| Crystal | Space group | System | Theory | Remark | Result |
|---|---|---|---|---|---|
| MnFePtNi<sub>9</sub> | P4mm, tetragonal | +2% biaxial strain in the (110) plane | GGA-PBE | - | lattice constant a 3.607 Å; lattice constant c 10.99 Å; density 9.691 g/cm³; mean distance to the nearest neighbour 2.510 Å; shortest distance from Fe to its first shell of neighbours 2.510 Å; longest distance from Fe to its first shell of neighbours 2.591 Å |
| ordered Ge<sub>1.5</sub>Si<sub>1.5</sub>N<sub>4</sub> | Imm2, orthorhombic | -1.5% biaxial strain in the (001) plane | GGA-PBEsol | - | volume 9.0 Å³ per atom |
| EuC6 | P63/mmc | - | MACE-MPA-0 (machine-learned potential) | - | formation energy -0.19 eV per atom |
| Mn<sub>2</sub>OS | P-4m2, tetragonal | - | PET-OMat-S (machine-learned potential) | - | shear modulus (Hill average) 20.65 GPa; Young's modulus (Hill average) 56.45 GPa; Poisson's ratio (Hill average) 0.367; longitudinal speed of sound in a polycrystal 5.209 km/s; transverse speed of sound in a polycrystal 2.390 km/s; elastic Debye temperature 305.2 K |
| Ce2CoAgIn | Pmc2_1 | (100) biaxial strain, ε = -2% | GGA-PBE | - | longest distance from Co to its first shell of neighbours 2.809 Å; strain normal to the (100) plane 2.453 % |
| ScGa2AlN4 | P-42m | - | GGA-PBE | - | formation energy -0.92 eV per atom |
| CoCu | P-6m2, hexagonal | - | GGA-PBE | - | formation energy 0.16 eV per atom |
| ordered InSe<sub>0.5</sub>S<sub>0.5</sub> | Pmn2<sub>1</sub>, orthorhombic | - | DFT-LDA | - | volume 23.4 Å³ per atom |
| Cd<sub>2</sub>ZnS<sub>2</sub>Se | Imm2, orthorhombic | -2.4% biaxial strain in the (010) plane, other dimensions held | GGA-PBE | doubtful | mean electronic relative permittivity 6.634; long-wavelength refractive index (mean over directions) 2.576 |
| Hf2ZrNbO8 | P2 | - | MACE-MPA-0 (machine-learned potential) | - | formation energy -3.37 eV per atom |
| ScBiO<sub>2</sub>Te | I4mm, tetragonal | -3% biaxial strain in the (110) plane, other dimensions held | GGA-PBEsol | - | mean distance to the nearest neighbour 2.350 Å; shortest distance from Bi to its first shell of neighbours 2.287 Å; longest distance from Bi to its first shell of neighbours 2.287 Å |
| Fe2PtPd | P4/mmm | spins ferromagnetic | PW91 | - | net magnetic moment 1.61 μB per atom |